Formula & Symmetry & Case & Method & Remark & Result \\
\hline
gas-phase ligand exchange NbH3Cp2 + SiH2Cl2 → NbH2Cp2Cl + SiH3Cl & - & - & ωB97X-D3(BJ) & - & reaction entropy at 298 K and 1 bar -0.5 J/(mol K); zero-point contribution to the reaction enthalpy 0.5 kJ/mol \\
an N dangling bond (backed by two Si) with added F near the interface of Si3N4 on the polar faces of Al0.25Ga0.75N & - & 3.3 Å into the amorphous Si3N4 from interface 1, the metal face, (0001), of Al0.25Ga0.75N against Si3N4 & r2SCAN meta-GGA & one site in one model; the defect moves or rebonds away from this site; the site was built around H, so may be tight; a lower structure may be missing; the passivant doesn't stay bonded at the defect; not checked against measurements & binding energy (positive if bound) relative to interstitial F 4.7 Å into the amorphous Si3N4 (Fermi level at mid-gap of Al0.25Ga0.75N) -1.13 eV; binding energy (positive if bound) relative to interstitial F 4.7 Å into the amorphous Si3N4 (Fermi level at the CBM of Al0.25Ga0.75N) -1.13 eV \\
cubic Co & Fm-3m, #225 & Al solute atom at the (111) surface, Al substituting for an edge Co atom of the close-packed B-type step (triangular microfacet) on unreconstructed vicinal (332), terrace width 11.3 Å, one Al per 7.3 Å of step & r2SCAN+rVV10 on rescaled PBEsol geometries & - & magnetic moment of Al 0.1 μB \\
hydroxylated (001) surface of monoclinic HfO2 with 7.6 bridging OH groups per nm² & - & band of the bend of OH bonded to two Hf (the 2nd highest in wavenumber of 5 such; 4 modes per cell) at the reacting site before the step O-H* + HfCl4 → O-HfCl3* + HCl, cell area 1.1 nm² & DFT (PBEsol) & not checked against measurements; rough, from few k-points & infrared intensity (per cell, summed over both in-plane directions) 1400 km/mol \\
amorphous 1:4:1 indium-gallium-zinc oxide & - & free of defects & LAK on r2SCAN geometries & such values missed their lab check; a learned potential made the glass & mean size of the quadrupole coupling C_Q of ¹⁷O (mean over 8 quenched samples) 4.28 MHz; mean size of the quadrupole coupling C_Q of ¹⁷O (lowest of 8 quenched samples) 4.04 MHz; mean size of the quadrupole coupling C_Q of ¹⁷O (highest of 8 quenched samples) 4.54 MHz; scatter (1σ) of the mean size of the quadrupole coupling C_Q of ¹⁷O (over 8 quenched samples) 0.16 MHz; mean size of the quadrupole coupling C_Q of ⁶⁷Zn (mean over 8 quenched samples) 23.5 MHz; mean size of the quadrupole coupling C_Q of ⁶⁷Zn (lowest of 8 quenched samples) 18.8 MHz \\
hafnium zirconium oxide (HfZrO4) & Cmmm, #65 & substitutional Rh on the Hf site (Rh_Hf) & r2SCAN with HSE06 band edges & a further charge may be stable & lowest stable charge -5 e \\
Si0.5Ge0.5(100) with all dimers as OH–Si–Ge–H, alternating in orientation along the row & - & surface Ge atom (bonded to O, 2 Si and Ge; 3.0 Å below the adsorbate-free surface's top heavy atom) beside intact adsorbed RuO4, 0.82 nm⁻² coverage & r2SCAN+rVV10 & one random arrangement of the alloy; at best metastable, as a reacted form is lower; a bond of the surface opens & bond length Ge-O 2.01 Å; shortest bond length Ge-Si 2.40 Å; longest bond length Ge-Si 2.41 Å; bond length Ge-Ge 2.43 Å \\
cubic Y2O3 & - & O–O defect pair (O_i–O_i), spin-1/2 center with charge -1 and roughly C1 symmetry & DD-PBE0 on HSE06 geometries & this charge is never the stable one & net spin on all the O atoms 1.00 electrons; net spin on all the Y atoms 0.00 electrons \\
Y_Hf point defect close to the interface of amorphous HfO2 on amorphous InGaZn4O7 & - & 5-coordinated site (all O) in amorphous HfO2, 0.7 Å away from interface 1 & HSE06 hybrid DFT & one site in one model; involves a charge at which the stack's own anions bond to each other; this method missed its lab check & transition level above valence band of amorphous InGaZn4O7 (+1/-1) 1.65 eV; transition level below conduction band of amorphous InGaZn4O7 (+1/-1) 0.82 eV; transition level above valence band of amorphous HfO2 (+1/-1) 1.38 eV; transition level below conduction band of amorphous HfO2 (+1/-1) 4.18 eV \\
zinc-blende GaP & F-43m, #216 & substitutional Hf on the Ga site (Hf_Ga), charge -1, spin 1, about C3v symmetry, nucleus: P with 3 Ga at 2.34 Å and 1 Hf at 2.49 Å, 2.49 Å from the atom with the most spin & DD-PBE0 on HSE06 geometries & the isotropic part lacks core polarization & isotropic ³¹P hyperfine coupling a -32.8 MHz; axial ³¹P hyperfine coupling b (A∥ = a + 2b) -0.60 MHz \\
the aqueous cleavage of the Si-Si bond of SiF3-SiH2OH (a cluster model of silicon) by OH⁻ & - & 3 further explicit waters, etchant at 1 mol/L, associative path & r2SCAN-D4/SMD//B3LYP-D4 & this method missed its lab check & Gibbs energy barrier at 25 °C (largest rise from the reactants or any minimum reached first) 100.9 kJ/mol; log10 of the Eyring rate per bond in s⁻¹ (25 °C, 1 mol/L of etchant) -4.9 \\
theta-Al2O3 & C2/m, #12 & Hf–Mg defect pair (Hf_Al–Mg_Al), charge -1, spin 1/2, on the Al site with 6 O at a mean 1.93 Å and the Al site with 6 O at a mean 1.93 Å, about C1 symmetry, nucleus: Al with 6 O at 1.82 to 1.94 Å, 3.04 Å from the atom with the most spin & r2SCAN on HSE06 geometries & the sign means little, as η is near 1 & quadrupole coupling eQVzz/h of ²⁷Al -2.93 MHz \\
single antimony atom on the (110) face of copper & - & - & transition-state theory on PBEsol with r2SCAN+rVV10's prefactor & the same calculation in r2SCAN+rVV10 missed its lab check on barriers; the prefactor is assumed, and may be tenfold off & rate per path of exchange with a surface atom (25 °C) 3200 s⁻¹; rate per path of exchange with a surface atom (100 °C) 180000 s⁻¹; rate per path of exchange with a surface atom (250 °C) 1.8e+07 s⁻¹; rate per path of exchange with a surface atom (400 °C) 2.4e+08 s⁻¹ \\
single C atom inserted into amorphous Al60Ti40 & - & in one cell, at the most stable site, with nearby atoms Ti 2.03, Ti 2.04, Al 2.07, Ti 2.12, Ti 2.18, Ti 2.18 Å away & r2SCAN meta-GGA & a learned potential made the glass & vibrational frequency of C in the fixed host (lowest of three modes) 469 cm⁻¹; vibrational frequency of C in the fixed host (middle of three modes) 532 cm⁻¹; vibrational frequency of C in the fixed host (highest of three modes) 661 cm⁻¹ \\
rock-salt CaO with 1 Ba for Ca in 16 formula units & - & stress-free, space group Im-3m, pseudocubic axes a ≤ b ≤ c, single domain at 0 K and fixed strain & DFT-LDA & not checked against measurements & permittivity between fields of ±1 MV/cm (along c) 18.8; polarization induced by 1 MV/cm (along c) 1.58 μC/cm²; energy density stored at 1 MV/cm (along c) 0.79 J/cm³ \\
V_Si defect in the near-interface region of SiO2-on-Si0.75Ge0.25(001) with Si0.75Ge0.25 pseudomorphically strained to Si & - & in the Si0.75Ge0.25, 0.9 Å away from interface 1, site bonded to 2 oxygen and 2 silicon atoms & HSE06 hybrid DFT & one site in one model; the defect moves or rebonds away from this site & net spin moment (charge state -1) 1 μB; shortest distance across the vacancy, O-Si (charge state -1) 1.64 Å; largest Hirshfeld spin of one atom, on Si (charge state -1) 0.29 μB \\
reaction Hhfac* → hfac* + H* on Al/Cu-terminated η2-CuAl(001) (axes b < c < a) & - & Hhfac: hexafluoroacetylacetone (enol), hfac: hexafluoroacetylacetonate & rev-vdW-DF2 & the surface itself rearranges & O-H distance in the transition state (breaking bond) 1.35 Å; magnitude of the transition state's imaginary frequency (rigid slab) 1052 cm-1; net Bader charge on the adsorbate in the transition state -2.36 e; zero-point correction to the forward barrier -0.20 eV \\
amorphous InGaO_x (In/Ga = 1/2) & - & Ga atom (bonded to 4 O; 3.83 Å from the defect) at an O vacancy holding one H (charge +1; as H on metal; the missing O was bonded to 1 In and 2 Ga; nearest metals Ga at 1.9 Å, In at 2.3 Å, Ga at 2.5 Å, Ga at 2.8 Å and Ga at 3.5 Å) & LAK on r2SCAN geometries & such values missed their lab check; a learned potential made the glass & quadrupole coupling C_Q of ⁷¹Ga 20.3 MHz \\
pristine (110) facet of Mo & - & ordered monolayer of the alcohol C10H5F17O (R-OH → RO* + ½ H2, R = 1H,1H,2H,2H-perfluorodecyl), grafting density 3.58 molecules/nm², 1 per simulation cell & BEEF-vdW on rev-vdW-DF2 geometries & this kind of calculation missed its lab check; such changes were mostly too negative & change in work function on coating 0.34 eV \\
(0001) facet of Ti5Si3, Si/Ti-terminated, with adsorbed NO & - & surface cell area 1.44 nm² & RPBE//rev-vdW-DF2 & not checked against measurements; the program warned about an electronic state & mean adsorption energy per adsorbate (negative if bound) (0.7 per nm²) -3.68 eV; mean adsorption energy per adsorbate (negative if bound) (1.4 per nm²) -3.69 eV; mean adsorption energy per adsorbate (negative if bound) (4.2 per nm²) -2.70 eV; mean adsorption energy per adsorbate (negative if bound) (5.6 per nm²) -2.42 eV; mean adsorption energy per adsorbate (negative if bound) (6.9 per nm²) -2.19 eV \\
non-crystalline LaAlO3 & - & one Kr atom, guest in the most stable position of one cell, its centre 2.32 Å from the nearest atom of the empty glass, nearest guest–host pair Kr–O at 2.80 Å & rev-vdW-DF2 on r2SCAN+rVV10 geometries & not checked against measurements; a learned potential made the glass; the energy may include a settling of the glass & solution energy (from the free gas, negative if bound) 0.94 eV \\
trigonal Pd2Al3 intermetallic & P-3m1, #164 & freestanding 2.06 nm (0001) film, 20 atomic layers thick, terminated on each side by Al 1.02 Å above the next Pd plane before relaxation, current in the [1-100] direction at 300 K & PBEsol on rescaled r2SCAN geometries & not checked against measurements & ballistic conductance per width (Fermi level shifted by -0.2 eV) 15.0 G₀/nm; ballistic conductance per width (Fermi level shifted by -0.1 eV) 14.2 G₀/nm; ballistic conductance per width (Fermi level shifted by +0.1 eV) 13.9 G₀/nm; ballistic conductance per width (Fermi level shifted by +0.2 eV) 14.0 G₀/nm \\
amorphous Al2SiO5 & - & reaction Si-O + H2 → Si-H + H-O of one molecule with one Si-O bond, at one 1.62 Å bond picked as typical, with the attacked Si bonded to 5 O, and the leaving O to 1 Si and 2 Al at angles of 93° and 132° to the bond, at the transition state & r2SCAN+rVV10 & a learned potential made the glass; other bonds change too; the attacked bond doesn't fully break & Bader charge of the attacked Si 3.24 e; Bader charge of the leaving O -1.51 e; Bader charge of the molecule's attacking H -0.70 e; Bader charge of the transferred H 0.57 e \\
3C-SiC & - & substitutional Ag on the Si site (Ag_Si), 3C polytype, charge 0, spin 3/2, about Td symmetry, nucleus: Si with 4 C at 1.88 to 1.89 Å, 6.18 Å from the atom with the most spin, mean of 12 alike & PBEsol on HSE06 geometries & the isotropic part lacks core polarization & isotropic ²⁹Si hyperfine coupling a -0.62 MHz; axial ²⁹Si hyperfine coupling b (A∥ = a + 2b) -0.39 MHz \\
hexagonal BN & - & B–N defect pair (B_N–N_B), at the measured lattice, charge -1, spin 1/2, about C1 symmetry, nucleus: B with 3 N at 1.44 to 1.48 Å, 4.03 Å from the atom with the most spin & r2SCAN on HSE06 geometries & this charge is never the stable one; in a test radical the isotropic part was over 25% off the all-electron value & isotropic ¹¹B hyperfine coupling a 9.21 MHz; axial ¹¹B hyperfine coupling b (A∥ = a + 2b) 3.84 MHz \\
tetragonal molybdenum silicide (MoSi2) & I4/mmm, #139 & P bound to the Mo vacancy, P adjacent to 7 Si and 1 Mo, including the cost of creating the Mo vacancy, relative to gas-phase P2 and pure molybdenum & r2SCAN meta-GGA & not checked against measurements; vacancy energies converge slowly with the cell's size in this crystal & solution energy (without zero-point energy) 4.93 eV; solution energy (with zero-point energy) 4.96 eV \\
SiHCl3* → SiHCl2* + Cl* step on Si-terminated Mo3Si(110) at a N(CH3)2 precoverage of 3.7 nm⁻² & - & surface cell area 1.35 nm² & rev-vdW-DF2 & this method missed its lab check on clean surfaces' barriers; the layer rearranges into a higher form than its reference, and a lower one may exist; the barrier may be too high, as the path starts above the reactants' lowest state; the search may have missed a lower arrangement of the layer; a lower path may have been missed; DFT didn't follow the whole path & reverse activation barrier from the separately adsorbed products 2.10 eV \\
Cu substituting for Al at the Σ5 (310)[001] symmetric tilt grain boundary in θ-CuAl2 & - & segregant areal density 1.1 nm^-2 & r2SCAN + Landauer transport & this method missed its lab check on pure metals' clean boundaries; may include another fault beside the boundary; may not be converged & specific resistance added to the clean boundary's 0.029 fΩ m²; specific resistance 0.531 fΩ m²; mean electron reflection probability 33.0 %; Landauer conductance per area 0.6206 ×10¹⁵ S/m² \\
amorphous InGaO_x (In/Ga = 3/1) & - & O atom (bonded to 4 In; 3.09 Å from the defect) at an O vacancy (charge 0; the missing O was bonded to 3 In and 1 Ga; nearest metals In at 1.8 Å, In at 2.0 Å, Ga at 2.1 Å, In at 2.7 Å and Ga at 3.7 Å) & HSE06 on r2SCAN geometries & such values missed their lab check; a learned potential made the glass; it may ionize in a larger cell & quadrupole coupling C_Q of ¹⁷O -2.90 MHz \\
α-Ga2O3 (R-3c) with Ti on 6.25% of the Ga sites (2.6×10²¹ cm⁻³) & - & periodic array of neutral dopants, at the undoped r2SCAN lattice, site symmetry 1, no spin-orbit coupling & TASK on r2SCAN geometries & not checked against measurements; another form is close in energy, and other methods may prefer it & mean energy of the second-lowest majority-spin Ti d level in the conduction band (above the valence band edge) 7.34 eV; bottom of the second-lowest majority-spin Ti d level in the conduction band (above the valence band edge) 6.92 eV; top of the second-lowest majority-spin Ti d level in the conduction band (above the valence band edge) 7.95 eV; filling of the second-lowest majority-spin Ti d level in the conduction band 0.0 %; share on Ti of the second-lowest majority-spin Ti d level in the conduction band 55 % \\
polar orthorhombic (Pca21) Hf0.5Zr0.5O2 with Sc on 12.5% of the cation sites and compensating vacancies on 3.12% of the O sites & - & (111) film at 0% biaxial strain, one quasi-random Hf14Zr14Sc4O62 cell, lowest unconstrained path found for polarization reversal in 32 formula units & DFT (PBEsol) & not checked against measurements & switching barrier 19.9 meV per formula unit \\
wurtzite GaN with Li on 12.5% of the cation sites and Ti on 25% of the cation sites & - & stress-free, one quasi-random Ga30Ti12Li6N48 cell, lowest unconstrained path found for polarization reversal in 48 formula units & HSE06 on r2SCAN+rVV10 geometries & - & calculated band gap (at the transition state) 2.57 eV \\